Calculated properties

Compound & Symmetry & Case & Functional & Remark & Result \\
\hline
MgCu₄Bi & F4̄3m & Sn dopant on a Bi site (Sn_Bi), 1 out of 4 & DFT-PBEsol & - & density of states within about 0.4 eV of the Fermi energy 0.296 states/eV per atom \\
PdNi₄AlP & P4/mmm & - & DFT-r2SCAN & - & density of states within about 0.4 eV of the Fermi energy 0.277 states/eV per atom \\
CaPtAl₂ & R3m & Cd dopant on a Ca site (Cd_Ca), 1 out of 8 & vdW-DF-cx & doubtful & density of states within about 0.4 eV of the Fermi energy 0.377 states/eV per atom \\
AuAsTe & Pnma & - & DFT-PBEsol & - & density of states within about 0.4 eV of the Fermi energy 0.287 states/eV per atom \\
Au₅Sb₃ & Pmm2 & - & DFT-r2SCAN & doubtful & density of states within about 0.4 eV of the Fermi energy 0.329 states/eV per atom \\
La₃Zn₈In₃ & C2/m & - & optPBE-vdW & - & density of states within about 0.4 eV of the Fermi energy 0.548 states/eV per atom \\
HfCuGaAl & Pmmm & Zn dopant on a Ga site (Zn_Ga), 1 out of 8 & DFT-r2SCAN & - & density of states within about 0.4 eV of the Fermi energy 0.355 states/eV per atom \\
Mg₂Ga₅ & I4/mmm & neutral Mg vacancy (V_Mg), 28-atom supercell & DFT-HSE06 & - & density of states within about 0.4 eV of the Fermi energy 0.261 states/eV per atom \\
Ti₂In₅ & P4/mbm & Sn dopant on a Ti site (Sn_Ti), 1 out of 8 & r²SCAN+SOC & - & density of states within about 0.4 eV of the Fermi energy 0.584 states/eV per atom \\
Cu₅AuSn₂ & Amm2 & As dopant on a Sn site (As_Sn) (site 2 of 2), 12.5% As doping & DFT-PBEsol & - & density of states within about 0.4 eV of the Fermi energy 0.269 states/eV per atom \\
Y₃Ir₂In₄ & P6̄ & Au dopant on an Ir site (Au_Ir) (next to 3 In and 6 Y), 25% Au doping & r²SCAN+D3(BJ)-ATM & - & density of states within about 0.4 eV of the Fermi energy 0.470 states/eV per atom \\
RhIn2 & I4/mcm & - & DFT-PBEsol & - & density of states within about 0.4 eV of the Fermi energy 0.483 states/eV per atom \\
Nb3Ir & Pm-3n & - & DFT-HSE06 & - & density of states within about 0.4 eV of the Fermi energy 0.499 states/eV per atom \\
Rb2VCl5Br & I4mm & Cr substituting for V, 1 in 4 & HSE12 & - & density of states within about 0.4 eV of the Fermi energy 0.007 states/eV per atom; net magnetic moment of the simulation cell (spin only) 5 Bohr magnetons; highest spin magnetic moment among all atomic sites 2.908 Bohr magnetons \\
Ba2Au4Ga3Sn & P-4m2 & - & DFT-PBEsol & - & density of states within about 0.4 eV of the Fermi energy 0.486 states/eV per atom \\
hafnium disilicide & C2/c & Ca dopant on a Hf site (Ca_Hf), 1 out of 10 & DFT-r2SCAN & - & density of states within about 0.4 eV of the Fermi energy 0.184 states/eV per atom \\
HfWTi₂C₄ & R3̄m & N dopant on a C site (N_C) (next to 3 Hf and 3 Ti), 1 out of 16 & DFT-HSE06 & doubtful: the cells may differ in a second way, such as a distortion that only some of them made, so their differences needn't come from the stated change & density of states within about 0.4 eV of the Fermi energy 0.160 states/eV per atom \\
La₂PtGe₃ & Pmm2 & - & r²SCAN+SOC & - & density of states within about 0.4 eV of the Fermi energy 0.427 states/eV per atom \\
Co₇Pd₃ & P6̄m2 & Fe dopant on a Co site (Fe_Co) (site 3 of 4), 14.3% Fe doping & DFT-r2SCAN & - & density of states within about 0.4 eV of the Fermi energy 0.819 states/eV per atom; spin polarization ratio near the Fermi energy -66.23 %; net magnetic moment of the simulation cell (spin only) 14.69 Bohr magnetons; highest spin magnetic moment among all atomic sites 3.083 Bohr magnetons \\
La₆IrCoPt₂ & R3 & - & r²SCAN+rVV10 & - & density of states within about 0.4 eV of the Fermi energy 0.757 states/eV per atom \\
Sr₂Ni₄Mg₃Zn₃ & Cmmm & - & DFT-PBEsol & - & density of states within about 0.4 eV of the Fermi energy 0.510 states/eV per atom; Hill-averaged shear modulus G_H 36.78 GPa; modulus of elasticity (Hill average) 93.74 GPa; highest Γ-point phonon frequency of the simulation cell 375.3 cm⁻¹; ν_VRH 0.274; polycrystalline longitudinal sound velocity 4.727 km s⁻¹ \\
Ti₂NiAs & P1̄ & P dopant on an As site (P_As), 1 out of 8 & DFT-HSE06 & - & density of states within about 0.4 eV of the Fermi energy 0.502 states/eV per atom \\
Nb3Si2 & P4/mbm & Au substituting for Si, 1 in 12 & vdW-DF3-opt1 & - & density of states within about 0.4 eV of the Fermi energy 0.532 states/eV per atom \\
Y₂Ir₃Ga & P6₃/mmc & Si dopant on a Ga site (Si_Ga), 1 out of 6 & HISS & - & density of states within about 0.4 eV of the Fermi energy 0.372 states/eV per atom \\
Ti₄Fe₃Pd & P4/mmm & - & DFT (LDA) & - & density of states within about 0.4 eV of the Fermi energy 0.962 states/eV per atom; spin polarization ratio near the Fermi energy 13.52 %; highest spin magnetic moment among all atomic sites 0.545 Bohr magnetons \\
V₇Rh & Im3̄m & Ru dopant on a Rh site (Ru_Rh), 1 out of 4 & HSEsol & - & density of states within about 0.4 eV of the Fermi energy 0.921 states/eV per atom \\
CaAgZnSi₂ & I4̄m2 & - & PBEsol+D3(BJ) & - & density of states within about 0.4 eV of the Fermi energy 0.202 states/eV per atom \\
Ti₅TaIr₂ & P4̄m2 & neutral Ti vacancy (V_Ti) (site 1 of 2), 32-atom supercell & optPBE-vdW & - & density of states within about 0.4 eV of the Fermi energy 1.205 states/eV per atom \\
Sn₅Ge₂Si₅ & P3m1 & - & DFT-PBEsol & - & density of states within about 0.4 eV of the Fermi energy 0.119 states/eV per atom \\
Hf₃VN₄ & R3̄m & - & EV93 & - & density of states within about 0.4 eV of the Fermi energy 0.433 states/eV per atom \\
Pd₂Al & Pnma & - & MS-B86bl & - & density of states within about 0.4 eV of the Fermi energy 0.366 states/eV per atom \\
SrZn₂Al₆ & P4/mmm & - & DFT-r2SCAN & - & density of states within about 0.4 eV of the Fermi energy 0.383 states/eV per atom \\